Within PBEsol+DMFT, a Ni2SnSb(001) slab (Pmmn) (13.5 Å film) is found to have a maximum dynamically screened moment of a d shell in the paramagnetic state of 0.065 Bohr magnetons, a largest instantaneous d-shell moment m_inst of 0.965 Bohr magnetons and a quasiparticle mass renormalisation of 1.217.
Within PBEsol+DMFT, CrIr3 (Pm-3m) is found to have a maximum dynamically screened moment of a d shell in the paramagnetic state of 1.000 Bohr magnetons and a largest instantaneous d-shell moment m_inst of 2.250 Bohr magnetons.
A magnesium-on-indium substitution in CoPdAu2In (P3m1) (1 in 6) was studied in PBEsol+DMFT, where its maximum dynamically screened moment of a d shell in the paramagnetic state equals 1.911 Bohr magnetons and its largest instantaneous d-shell moment m_inst equals 1.986 Bohr magnetons.
Cr substituting for Pt in L10 CoPt (P4/mmm) (25% Cr) was studied in PBEsol+DMFT, where its maximum dynamically screened moment of a d shell in the paramagnetic state equals 3.715 Bohr magnetons and its largest instantaneous d-shell moment m_inst equals 3.927 Bohr magnetons.
vanadium ditelluride (P-6m2) was studied in PBEsol+DMFT, where its maximum dynamically screened moment of a d shell in the paramagnetic state equals 0.889 Bohr magnetons and its largest instantaneous d-shell moment m_inst equals 2.069 Bohr magnetons.
Fe2IrAl3 (P4/mmm) was studied in PBEsol+DMFT, where its maximum dynamically screened moment of a d shell in the paramagnetic state equals 0.502 Bohr magnetons, its largest instantaneous d-shell moment m_inst equals 1.690 Bohr magnetons and its quasiparticle mass renormalisation equals 1.609.
Within PBEsol+DMFT, an Ir2CoZn(110) slab (P4mm) (5.7 Å film) is found to have a maximum dynamically screened moment of a d shell in the paramagnetic state of 0.894 Bohr magnetons, a largest instantaneous d-shell moment m_inst of 1.612 Bohr magnetons and a quasiparticle mass renormalisation of 1.743.
Within PBEsol+DMFT, a cadmium-on-thallium substitution in AgTl2CrCl6 (C2/m) (1 in 8) is found to have a maximum dynamically screened moment of a d shell in the paramagnetic state of 3.556 Bohr magnetons and a largest instantaneous d-shell moment m_inst of 3.679 Bohr magnetons.
Within PBEsol+DMFT, MnCuIn2 (P4/mmm) is found to have a maximum dynamically screened moment of a d shell in the paramagnetic state of 2.970 Bohr magnetons and a largest instantaneous d-shell moment m_inst of 3.225 Bohr magnetons.
Within PBEsol+DMFT, a neutral B-on-Fe antisite in FeB2O4 (C2/c) (28-atom cell) (remark: not the ground state) is found to have a maximum dynamically screened moment of a d shell in the paramagnetic state of 3.885 Bohr magnetons and a largest instantaneous d-shell moment m_inst of 3.901 Bohr magnetons.
Ca3Mn6SI17 (Cm) was studied in PBEsol+DMFT, where its maximum dynamically screened moment of a d shell in the paramagnetic state equals 4.865 Bohr magnetons and its largest instantaneous d-shell moment m_inst equals 4.878 Bohr magnetons.
A platinum-on-nickel substitution in Ba3Ni2O6 (I4/mmm) (1 in 8) was studied in PBEsol+DMFT, where its maximum dynamically screened moment of a d shell in the paramagnetic state equals 1.246 Bohr magnetons and its largest instantaneous d-shell moment m_inst equals 1.616 Bohr magnetons.